Compound & Space group & System & Theory & Remark & Surface energy [J/m²] \\
\hline
AuGa2 & Fm-3m, #225 & (111) slab, 14.3 Å slab & r2SCAN & doubtful: it includes the strain energy of another functional's geometry & 0.75 \\
IrO2 & P42/mnm & (100) surface, 4.5 Å film & PBE & doubtful: it includes the strain energy of another functional's geometry & 1.76 \\
Pb5S2Se3 & I4/mmm & (100) surface, 4.3 Å film & MACE-MPA-0 (machine-learned potential) & - & 0.16 \\
Mn2HgS3 & Imm2, #44 & (100) slab, 6.1 Å slab & revPBE & doubtful: it includes the strain energy of another functional's geometry & 0.42 \\
α-PbO2-type GeO2 & Pbcn, #60 & (010) slab, 5.4 Å slab & WC & doubtful: it includes the strain energy of another functional's geometry & 1.63 \\
Ti4Al2CN & P-3m1, #164 & (10-10) slab, 5.2 Å slab & PBE & doubtful: it includes the strain energy of another functional's geometry & 2.36 \\
ordered Ga0.75Al0.25P0.75As0.25 & Cm, #8 & (010) slab, 5.9 Å slab & PET-OMAD-S (machine-learned potential) & - & 0.88 \\
GaSb & I-4m2 & (100) surface, 13.6 Å film & PBEsol & - & 0.51 \\